First-principles data

According to DFT (LDA), Au4Zn2Al [#139] has a calculated band gap of 0.00 eV. At the DFT-HSE06 level, AuTaBr6 [R-3] shows a calculated band gap of 1.75 eV. According to DFT-HSE06, CaPb4Te5 [#87] has a calculated band gap of 1.64 eV. According to DFT-PBEsol, CaCdAs [#12] has a calculated band gap of 0.68 eV. According to DFT-PBEsol, Nb4C5 [#87] (in the Nb4N5 lattice) has a calculated band gap of 0.00 eV. At the DFT-HSE06 level, Al2B6N5P3 [P3m1] (-2% uniaxial strain along [1-100]) shows a calculated band gap of 0.61 eV. At the rVV10 level, C4Cl4S3 [P-1] (+0.75% biaxial strain in the (001) plane) shows a calculated band gap of 1.45 eV. According to PBEsol+DMFT, CrRuPd6 [#123] has a calculated band gap of 0.00 eV.